Q: What does rVV10 give for ZnPb2O2Cl2 [C2/m, no. 12]?
A: The mean atomic volume is 20.6 Å³/atom.

Q: What does PBEsol+U give for NiF3 [Pm-3m]?
A: The lowest optical phonon frequency at Γ (imaginary shown as negative) is 105.2 cm^-1.